{"compound": "cubic C", "space_group": "Fd3̄m, #227", "system": "O–Sn defect pair (O_C–Sn_C), charge -1, spin 1/2, about C1 symmetry, nucleus: C with 1 O at 1.30 Å and 3 C at 1.50 to 1.55 Å, 3.06 Å from the atom with the most spin", "method": "DD-PBE0 on HSE06 geometries", "isotropic ¹³C hyperfine coupling a [MHz]": 28.0, "axial ¹³C hyperfine coupling b (A∥ = a + 2b) [MHz]": 5.21, "net spin on the atom (in its Voronoi cell) [electrons]": 0.035}
{"compound": "beta-SiC", "system": "B–B defect pair (B_C–B_C), 3C polytype, charge -1, spin 1/2, about C2v symmetry, nucleus: C with 4 Si at 1.88 to 1.89 Å, 6.19 Å from the atom with the most spin, mean of 2 alike", "method": "HSE06", "isotropic ¹³C hyperfine coupling a [MHz]": 2.07, "axial ¹³C hyperfine coupling b (A∥ = a + 2b) [MHz]": 1.24, "net spin on the atom (in its Voronoi cell) [electrons]": 0.010, "net p spin on the atom (in its PAW sphere) [electrons]": 0.006}